Simulation summary

## In$_{5}$GaP$_{4}$As$_{2}$ [P-4m2, #115], Ge at the P position (next to 4 In), site fraction 1/8
r2SCAN meta-GGA results
ΔE$_{sub}$: 1.55 eV

## Ag$_{5}$Cu [Amm2, #38]
r2SCAN meta-GGA results
formation enthalpy: 0.07 eV/atom

## wurtzite GaAs, Ag at the Ga position, site fraction 1/18
HSE06 hybrid DFT results
remark: doubtful: it includes the strain energy of another functional's geometry
ΔE$_{sub}$: 2.74 eV

## Cd3HgSeTe3 [Cm], (010) surface, 4.5 Å film
DFT (PBEsol) results
γ$_{surf}$: 0.20 J/m^2

## Ti$_{3}$WAl$_{2}$C$_{2}$ [P3m1, #156], Ag at the Ti position (site 2 of 3), site fraction 1/12
AM05 results
remark: doubtful: it includes the strain energy of another functional's geometry
ΔE$_{sub}$: 4.07 eV

## BaCrO4 [I41/amd], (100) surface, 7.8 Å film
DFT (PBEsol) results
electron affinity (EA): 4.24 eV

## ScNi$_{2}$Zn(110) surface [P4/mmm, #123], d$_{slab}$ = 8.8 Å
DFT-LDA results
calculated bandgap energy: 0.00 eV

## YbZn$_{2}$As$_{2}$(11-20) surface [P-3m1, #164], d$_{slab}$ = 8.3 Å
r2SCAN meta-GGA results
electron affinity (EA): 3.14 eV

## YZrP2 [R-3m], (10-10) surface, 8.8 Å film
DFT (PBEsol) results
γ$_{surf}$: 2.01 J/m^2

## SrSn$_{2}$Te$_{3}$ [Pmc2$_{1}$, #26], neutral Te-on-Sn antisite (6-fold site), supercell size: 24 atoms
r2SCAN meta-GGA results
mean radial shift ⟨Δr⟩ of the defect's first neighbours (negative if inward): 0.073 Å
greatest distance moved by any host atom: 0.255 Å

## InAl3PAs3 [R3m], (11-20) surface, 6.1 Å film
HSE06 hybrid DFT results
γ$_{surf}$: 0.82 J/m^2

## Ba$_{2}$Ag$_{4}$Zn$_{3}$Ga [P-4m2, #115]
HSE06 hybrid DFT results
density of states N(E) averaged over approximately E$_{F}$ ± 0.4 eV: 0.449 states/eV per atom

## LaCoN$_{3}$ [C2/m, #12]
DFT (PBEsol) results
V/N: 15.3 Å³ per atom

## LiMnPO5 [P-1], neutral Mn vacancy (site 2 of 2), 32-atom cell, from the pure elements
r2SCAN meta-GGA results
remark: doubtful
defect formation enthalpy ΔH$_{f}$: 10.69 eV

## Pd$_{5}$AuIn$_{6}$(001) surface [P2/m, #10], d$_{slab}$ = 14.0 Å
HSEsol results
remark: doubtful: it includes the strain energy of another functional's geometry
γ$_{surf}$: 0.99 J/m^2

## LaPdHg(10-10) surface [P-62m, #189], d$_{slab}$ = 6.7 Å
HSE06 hybrid DFT results
calculated bandgap energy: 0.00 eV

## ferroelectric orthorhombic ZrO$_{2}$
DD-r2SCANH results
calculated widest band gap in the vicinity of the Fermi level: 6.165 eV
calculated energy gap between occupied and unoccupied states: 6.165 eV
measured: ZrO2 (phase not stated): band gap = 5.8 eV (indirect)

## CsLiHgSe$_{2}$ [Cmme, #67], Cu at the Hg position, site fraction 1/6
r2SCAN meta-GGA results
net magnetic moment of the simulation cell (spin only): 1 Bohr magnetons
largest local magnetic moment (spin contribution): 0.241 Bohr magnetons

## ordered GaAs$_{0.5}$Sb$_{0.5}$ [Pmn2$_{1}$, #31]
PET-MAD-S 1.6+D3(BJ) (machine-learned potential) results
V/N: 25.3 Å³ per atom

## Sc4RhGa3 [P4/mmm], (110) surface, 7.0 Å film
r2SCAN+SOC results
remark: doubtful: it includes the strain energy of another functional's geometry
γ$_{surf}$: 1.37 J/m^2

## La2PtPd [R-3m], (11-20) surface, 6.3 Å film
HSE06 hybrid DFT results
vacuum work function: 3.00 eV

## Hf2VCN2 [P3m1]
MACE-MPA-0 (machine-learned potential) results
c$_{44}$: 140.2 GPa
ν$_{H}$: 0.272
aggregate compressional wave velocity V$_{P}$: 6.281 km s⁻¹
polycrystalline transverse sound velocity: 3.513 km s⁻¹
Debye temperature (elastic): 524.3 K

## SnGe3O8 [P2/m], neutral O vacancy (site 3 of 4), 48-atom cell, from the pure elements
DFT-LDA results
remark: doubtful: it includes the strain energy of another functional's geometry
defect formation enthalpy ΔH$_{f}$: 5.15 eV

## ordered CdS$_{0.5}$Te$_{0.5}$ [R3m, #160], neutral Cu at an interstitial site, relative to the pure elements, supercell of 48 atoms
r2SCAN+D3(BJ) results
defect formation enthalpy ΔH$_{f}$: 1.82 eV

## ordered Ta$_{0.6}$Nb$_{0.4}$C(010) surface [Immm, #71], d$_{slab}$ = 8.9 Å
DFT-LDA results
calculated bandgap energy: 0.00 eV

## InSn [P-6m2, #187]
optPBE-vdW results
density of states N(E) averaged over approximately E$_{F}$ ± 0.2 eV: 0.490 states/eV per atom
Fermi velocity averaged over the Fermi surface: 12.32 10⁵ m/s

## CuVO$_{3}$(010) surface [Cm, #8], d$_{slab}$ = 6.3 Å
HSE06 hybrid DFT results
remark: doubtful: it includes the strain energy of another functional's geometry
γ$_{surf}$: 0.86 J/m^2

## NbO2 [P21/c], (001) surface, 10.1 Å film
HSE12s results
remark: doubtful: this k-mesh is coarse for a metal
VBM depth below vacuum: 5.30 eV

## CaIn$_{2}$TiO$_{6}$ [R3, #146], neutral Ti-on-In antisite (site 1 of 2), relative to the pure elements, supercell of 40 atoms
DFT (PBEsol) results
defect formation enthalpy ΔH$_{f}$: -3.54 eV

## Zn$_{2}$Ga$_{2}$N$_{2}$SO [Pm, #6]
DFT (PBEsol) results
formation enthalpy: -0.71 eV/atom

## Co₂NdB₂ (100) [I4/mmm], 3.5 Å thin film
rMS-RPBEl results
density of states N(E) averaged over approximately E$_{F}$ ± 0.2 eV: 3.351 states/eV per atom
spin polarization P close to the Fermi level: 78.36 %
largest local magnetic moment (spin contribution): 3.033 Bohr magnetons

## Ta$_{2}$Si [I4/mcm, #140]
optB88-vdW results
density of states N(E) averaged over approximately E$_{F}$ ± 0.4 eV: 0.598 states/eV per atom